Computed values

crystal	case	method	remark	result
monoclinic ZrO2, space group P21/c, with Si substituted on 6.25% of the cation sublattice	epitaxially strained to the (111) plane of the polar phase at -2% biaxial strain, in its own lowest-energy orientation, single Zr30Si2O64 SQS	r2SCAN+rVV10	the monoclinic phase is strongly distorted	volume per cation site 34.81 Å³; mean in-plane stress (positive if tensile) -1.6 GPa
polar orthorhombic (Pca21) Hf0.5Zr0.5O2 with Sc on 6.25% of the cation sites and compensating vacancies on 1.56% of the O sites	(111) film at -2% biaxial strain, one quasi-random Hf15Zr15Sc2O63 cell, uniform polarization reversal with oxygen crossing the cation planes, through Pbcm	r2SCAN+rVV10	-	volume per cation site (at the transition state) 32.23 Å³; computed band gap (at the transition state) 3.68 eV
Lu-substituted wurtzite Al0.67Sc0.33N (16.7% cation-site substitution)	stress-free, Al24Sc16Lu8N48 SQS supercell, one configuration	r2SCAN+rVV10	-	volume per cation site 24.68 Å³; c/a ratio 1.464; mean internal parameter u 0.4100
antipolar orthorhombic (Pbca) ZrO2 with Y on 12.5% of the cation sites and compensating vacancies on 3.12% of the O sites, with the dopants filling adjacent cation planes in turn, normal to the polar phase's b axis	stress-free, Zr28Y4O62 cell	r2SCAN+rVV10	-	volume per cation site 34.29 Å³
t-Hf0.5Zr0.5O2 (P42/nmc) with 3.12% N on the anion sites and 1.56% compensating O vacancies (per O site)	stress-free, Hf16Zr16O61N2 SQS supercell, one configuration	r2SCAN+rVV10	-	volume per cation site 33.24 Å³
wz-ZnO:Mg (25 at.% of cations) with Mg in unbroken [0001] columns	zero stress, Zn36Mg12O48 supercell, lowest-energy unconstrained polarization switching path found for 48 formula units	r2SCAN+rVV10	-	volume per cation site (at the transition state) 23.88 Å³; c/a ratio (at the transition state) 1.590; computed band gap (at the transition state) 1.80 eV
polar orthorhombic (Pca21) Hf0.5Zr0.5O2 with Pb on 6.25% of the cation sites and compensating vacancies on 3.12% of the O sites	stress-free, one quasi-random Hf15Zr15Pb2O62 cell, lowest unconstrained path found for polarization reversal in 32 formula units	r2SCAN+rVV10	-	volume per cation site (at the transition state) 33.50 Å³; computed band gap (at the transition state) 3.40 eV
polar orthorhombic (Pca21) HfO2 with Mg on 3.12% of the cation sites and compensating vacancies on 1.56% of the O sites	(111) film at +1% biaxial strain, one quasi-random Hf31MgO63 cell	r2SCAN+rVV10	-	volume per cation site 33.51 Å³; mean polar displacement of the anions from their fluorite sites 0.265 Å; mean in-plane stress (positive if tensile) 4.0 GPa
polar orthorhombic (Pca21) HfO2 with Ti on 3.12% of the cation sites	stress-free, one quasi-random Hf31TiO64 cell, uniform polarization reversal with the polar and spacer layers swapping roles	r2SCAN+rVV10	-	volume per cation site (at the transition state) 34.99 Å³; computed band gap (at the transition state) 3.87 eV
antipolar orthorhombic ZrO2 (Pbca) with 3.12 cat.% Al, 3.12 cat.% Sc and charge-compensating oxygen vacancies (1.56% of O sites)	stress-free, Zr30AlScO63 SQS supercell, one configuration	r2SCAN+rVV10	-	volume per cation site 33.46 Å³
polar o-HfO2 with 6.25% of the cations replaced by Al and 1.56% of the O sites left vacant as compensation	uniform cation-plane-crossing switching path through Pbcm (oxygen crosses), (111) film, ε_biax = -2%, one quasirandom Hf30Al2O63 cell	r2SCAN+rVV10	the polar phase is strongly distorted	volume per cation site (at the transition state) 31.55 Å³; computed band gap (at the transition state) 4.08 eV
polar o-Hf0.5Zr0.5O2 with 6.25% of the cations replaced by Al and 1.56% of the O sites left vacant as compensation	(001)-oriented film at -3% epitaxial strain, biaxial, one Hf15Zr15Al2O63 special quasirandom structure, uniform switching through the t-phase	r2SCAN+rVV10	-	volume per cation site (at the transition state) 31.85 Å³; computed band gap (at the transition state) 4.14 eV